r2SCAN run on UTiO4 [C2/c] finished: V_avg (vs. Li, lower cutoff 0.05 V) = 0.38 V, specific capacity for lithium down to 0.05 V = 587 mAh/g, volume change on Li uptake down to 0.05 V = 76 %
HSE06 run on ScTeI [#160] finished: calculated band gap = 1.9 eV
r2SCAN+U run on Cs2V5O13 [#107] finished: transport spin polarization for the optimal current direction = 0.0 %, maximum altermagnetic spin splitting = 0.00 eV, avg. altermagnetic splitting ΔE_avg = 0.000 eV
PBE run on HoAu3 [#11] finished: density = 15.68 g/cm3, signed distance to the hull of all other phases (positive above) = 22 meV/atom, density of states at the Fermi level = 0.41 per eV per atom
a fit to the RPA's screening (on r2SCAN's bands) run on K5AgP2 [R-3m] finished: screening parameter μ = 1.13 Å⁻¹
r2SCAN run on RbLa3O5 [#186] finished: cell volume per atom = 18 Å3/atom
r2SCAN run on Pr3ScBi5 [#193] finished: cell volume per atom = 30 Å3/atom
HSE06 run on CaBe3O4 [#190] finished: calculated smallest valence-to-conduction band separation at the same k-point = 5.47 eV
r2SCAN+rVV10 run on WOCl3 [P-1] finished: density = 4.65 g/cm3, E_coh = 4.52 eV atom⁻¹
r2SCAN+rVV10 run on La2Ru2Br [#187] finished: density = 6.85 g/cm3, signed distance to the hull of all other phases (positive above) = 25 meV/atom, E_coh = 5.45 eV atom⁻¹, density of states at the Fermi level = 0.47 per eV per atom
r2SCAN+U fit to orders, mean field run on Nd3FeO6 [#36] finished: TC^MFA (total-energy mapping) = 18 K
PBE run on Hf3Co7Be2 [R-3m] finished: density = 10.78 g/cm3, signed distance to the hull of all other phases (positive above) = -25 meV/atom, E_coh = 5.52 eV atom⁻¹, density of states at the Fermi level = 1.08 per eV per atom